DFT results

HSE06 gives chlorine substituting for arsenic in zinc-blende gallium monoarsenide (charge +1, spin 1/2, about C3v symmetry, nucleus: As with 4 Ga at 2.45 to 2.46 Å, 8.39 Å from the atom with the most spin, mean of 6 alike) (remark: this charge is never the stable one) a ⁷⁵As nuclear quadrupole coupling constant of 7.60 MHz, an asymmetry parameter of the electric-field-gradient (EFG) tensor of 0.38 and a Voronoi spin population of the atom of 0.001 electrons.